Simulation summary

Task: estimate the r2SCAN result for tungsten nitride (W₄N₃) in I4/mmm.
Answer: density of states within about 0.2 eV of the Fermi energy 0.675 states/eV per atom

Q: What does r2SCAN give for GaAlP2 in P3m1 (at 4 GPa) (remark: without LO-TO splitting)?
A: The highest optical phonon frequency at Γ is 476 1/cm.